{"formula": "Cd2AsBr", "sg": "P3m1", "xc": "MACE-MPA-0 (machine-learned potential)", "elastic constant C11 [GPa]": 51.43, "elastic constant C12 [GPa]": 38.08, "elastic constant C13 [GPa]": 30.77, "elastic constant C33 [GPa]": 79.14, "elastic constant C44 [GPa]": 2.31}
{"formula": "rock-salt ScN", "sg": "Fm-3m", "case": "(110) surface, 6.3 Å film", "xc": "GGA-PBEsol", "ionization potential [eV]": 3.49}
{"formula": "ordered Cd0.5Zn0.5S", "sg": "P3m1", "case": "(11-20) slab, film thickness 7.9 Å", "xc": "PBE+D3", "calculated band gap [eV]": 2.18}
{"formula": "Cs2MnH6", "sg": "Fm-3m", "xc": "r²SCAN", "largest spin moment on one atom [μB]": 3.086}
{"formula": "ordered In0.5Al0.5N", "sg": "I-42d", "case": "(110) slab, film thickness 6.6 Å", "xc": "HSE06@PBE", "calculated band gap [eV]": 2.02, "experiment": "In0.5Al0.5N (alloy, wurtzite, P63mc): optical gap 2.56 eV (film, sputtered on sapphire, degenerate n-type 10^20-10^21 cm-3, Burstein-Moss shifted)"}
{"formula": "BiSb3Se3Te3", "case": "neutral selenium vacancy (VSe) (next to 2 Bi and 4 Sb) in a sheet, periodic cell with 20 atoms", "xc": "HSE", "remark": "doubtful", "ionization potential [eV]": 4.51}
{"formula": "Sn4As3", "sg": "R-3m", "case": "(10-11) slab, film thickness 7.0 Å", "xc": "GGA-PBEsol", "mean distance to the nearest neighbour [Å]": 2.741, "distance between the film's outermost nuclei [Å]": 5.936, "shortest distance between two atoms [Å]": 2.683}
{"formula": "WMoC", "sg": "Pna21", "xc": "GGA-PBEsol", "remark": "doubtful: it includes the strain energy of another functional's geometry", "energy of formation [eV per atom]": -0.14}
{"formula": "In3GaSbP3", "sg": "Amm2", "xc": "MACE-MPA-0 (machine-learned potential)", "longitudinal speed of sound in a polycrystal [km/s]": 4.520, "transverse speed of sound in a polycrystal [km/s]": 2.366, "elastic Debye temperature [K]": 261.8}
{"formula": "Cr2CO", "sg": "P-6m2", "case": "(11-20) slab, film thickness 8.2 Å", "xc": "GGA-PBE", "remark": "doubtful", "work function [eV]": 4.36}
{"formula": "alpha-SnO", "sg": "P4/nmm", "case": "sheet, 3 layers", "xc": "LDA (VWN)", "calculated smallest direct gap [eV]": 1.863, "experiment": "bulk SnO (P4/nmm): smallest direct gap 2.27 eV"}
{"formula": "beta-H2NiO2", "case": "two-dimensional structure, number of layers: 2", "xc": "r2SCAN+rVV10", "mean electron mass [electron masses]": 0.70}